Simulation summary

* NaSbS2 [C2]: r2SCAN+rVV10 net moment 0.00 μB/atom
* SnSi3S8 [P1]: r2SCAN+rVV10 net moment 0.00 μB/atom
* trirutile-type F6Li2Ti: PBE net moment 0.00 μB/atom
* Cu3HfNaSe4 [P-43m]: HSE06 net moment 0.00 μB/atom
* LuPt [P6_3/mmc]: PBE net moment 0.00 μB/atom
* BaCdO8S2 [C2/c]: HSE06 net moment 0.00 μB/atom
* BrOYb [P4/nmm]: PBE net moment 0.33 μB/atom
* Co2TaGa [Fm-3m]: PBE net moment 0.50 μB/atom
* LuO6Ra2Ta [Fm-3m]: r2SCAN net moment 0.00 μB/atom
* BaAl2Si2 [I4/mmm]: PBEsol net moment 0.00 μB/atom
* Au2F9K3 [C2/m]: PBEsol net moment 0.00 μB/atom
* B2LiNi3 [Imma]: r2SCAN net moment 0.00 μB/atom
* HoScS3 [R32]: r2SCAN (remark: 4f moments left out) net moment 0.00 μB/atom
* CuF2La2O3 [Cccm]: r2SCAN net moment 0.00 μB/atom
* Mn2Ni5O8 [Immm]: r2SCAN+U net moment 0.40 μB/atom
* AlLi6O6Y [R3]: r2SCAN net moment 0.00 μB/atom